First-principles data

HSE06 with spin–orbit coupling run on CsGaHP3O10 (space group C2), hole transport (remark: The holes are so heavy that they may hop rather than move in bands, which the calculation assumes) finished: Seebeck coefficient α for a doping density of 1e+18/cm³ at 900 K = 833 μV K⁻¹, Seebeck coefficient α for a doping density of 1e+19/cm³ at 900 K = 634 μV K⁻¹, Seebeck coefficient α for a doping density of 1e+20/cm³ at 900 K = 436 μV K⁻¹, Seebeck coefficient α for a doping density of 1e+21/cm³ at 900 K = 237 μV K⁻¹
r2SCAN meta-GGA run on LaHfF7 (space group P21) finished: elastic constant C46 = 2.0 GPa
r2SCAN with spin–orbit coupling run on half-Heusler ScNiSb (remark: The undoped crystal's own electrons and holes change the coefficient by 10 μV/K or more up to 10¹⁹ per cm³ at 600 K and up to 10²⁰ at 900 K, and the second set's often at heavier doping and lower temperature too. Those values hang on the gap, and on giving electrons and holes the same relaxation time. HSE06 gives these bands a gap of 0.35 eV) finished: ratio of electrical conductivity to relaxation time at 300 K without doping = 0.0083 ×10¹⁸ per Ω m s, ratio of electrical conductivity to relaxation time at 600 K without doping = 0.55 ×10¹⁸ per Ω m s, ratio of electrical conductivity to relaxation time at 900 K without doping = 2.9 ×10¹⁸ per Ω m s
r2SCAN meta-GGA run on Ga2GeSe (space group I-42d) finished: frequency of the strongest IR mode = 184 cm^-1, absolute infrared intensity of the most intense band = 202 km/mol, total integrated IR intensity = 762 km/mol, maximum polar-mode LO frequency ωLO = 302 cm^-1
HSE06 with spin–orbit coupling run on Ga(IO3)3 (space group P63), hole transport (remark: The holes are so heavy that they may hop rather than move in bands, which the calculation assumes) finished: Seebeck coefficient α for a doping density of 1e+18/cm³ at 600 K = 821 μV K⁻¹, Seebeck coefficient α for a doping density of 1e+19/cm³ at 600 K = 622 μV K⁻¹, Seebeck coefficient α for a doping density of 1e+20/cm³ at 600 K = 424 μV K⁻¹, Seebeck coefficient α for a doping density of 1e+21/cm³ at 600 K = 226 μV K⁻¹
r2SCAN meta-GGA run on Yb2IrIn8 (space group P4/mmm) finished: mean phonon frequency ⟨ω⟩ for Yb atoms = 89 cm^-1, mean phonon frequency ⟨ω⟩ for Ir atoms = 108 cm^-1, mean phonon frequency ⟨ω⟩ for In atoms = 102 cm^-1
r2SCAN meta-GGA run on Zn2SnSiP4 (space group I-4), at 300 K finished: cubic force at classical thermal amplitudes (% of harmonic) = 16, four-phonon scattering as a percentage of all scattering of heat-carrying phonons = 8, coherence contribution to lattice thermal conductivity in percent = 0.00
r2SCAN+rVV10 run on CeBiOS2 (space group P4/nmm) finished: electronic density of states N(EF) with SO coupling = 0.72 per eV per atom